ordered Cs1.5K0.5AuAs0.5P0.5 [Pm, no. 6], +2% biaxial strain in the (001) plane, other dimensions held by r2SCAN meta-GGA (remark: doubtful) => average ε∞ 6.184, long-wavelength index of refraction (isotropic average) 2.487
Sc2SeTe [R-3m] by HSE06 hybrid DFT => incompressibility 78 GPa
Mo1 Pt4 [I4/m, no. 87] by SCAN => theoretical electronic band gap 0.00 eV
Hf1 N4 V1 Zr2 [Pmmm, no. 47], on the lattice of HfZr2NbN4 by GAM => density of states within about 0.2 eV of the Fermi energy 0.357 states/eV per atom, DOS spin polarization near EF 16.45 %, largest single-site spin moment (m_max) 1.988 Bohr magnetons
C2 Ta1 Ti3 [Pm, no. 6] by r2SCAN meta-GGA => volume per atom 13.3 Å^3/atom
α′-Ag3In, -1% uniaxial strain along [111] by DFT (PBEsol) (remark: doubtful: the k-mesh, or the interpolation on it, may be too coarse) => lowest zone-centre optic mode frequency (negative when imaginary) 96.91 1/cm
Pt1 Rh2 Ru1 [I-4m2, no. 119], +0.5% uniaxial strain along [001] by PET-OMat-S (machine-learned potential) => volume per atom 14.3 Å^3/atom
YNaSSe [Cmmm] by DFT (PBEsol) => mh* (harmonic average over directions) 0.386 m_0, Hill-averaged shear modulus GH 33.30 GPa, E_VRH 83.60 GPa, Hill-averaged Poisson ratio 0.255, longitudinal wave speed cL in a polycrystal 5.054 km s⁻¹
P1 Rh3 Y1 [I4mm, no. 107] by DFT (PBEsol) => density of states within about 0.2 eV of the Fermi energy 0.546 states/eV per atom, Hill-averaged shear modulus GH 59.37 GPa, E_VRH 161.1 GPa, elastic stiffness coefficient c11 241.2 GPa, elastic stiffness coefficient c12 144.6 GPa, elastic stiffness coefficient c13 163.7 GPa
ordered In0.4Al0.2Ga0.4P0.8As0.2 [Cm, no. 8] by PET-OMat-S+D3(BJ) (machine-learned potential) => volume per atom 22.7 Å^3/atom
C4 Nb1 V4 [I4/m, no. 87] by GFN1-xTB (tight binding) => lowest zone-centre optic mode frequency (negative when imaginary) 129.2 1/cm
Bi1 In3 Te4 Zn1 [P1, no. 1] by PET-OMat-S+D3(BJ) (machine-learned potential) => incompressibility 26 GPa